Calculated properties

ZrLi2TeO6 (R3, No. 146), Ni_Li (site 2 of 2), site fraction 1/8 / r2SCAN meta-GGA / substitution energy: 3.6 eV
Nb3Ta (Fm-3m, No. 225), (110) facet, t_film = 4.7 Å / PET-OMat-S (machine-learned potential) / surface energy: 2.1 J/m2
CuIrRb2Cs2C4 (P3m1, No. 156) / DFT (PBEsol) / hole mass (harmonic mean over directions): 0.641 m_e / energy of mixing from Rb4IrCuC4 and Cs4IrCuC4 in the P-3m1 structure: 4.725 meV/atom
NiMnTe2 (R3m, No. 160), 2D form, thickness 1 layer / MACE-MPA-0 (machine-learned potential) (remark: doubtful: it includes the strain energy of another functional's geometry) / energy of formation: -0.2 eV/atom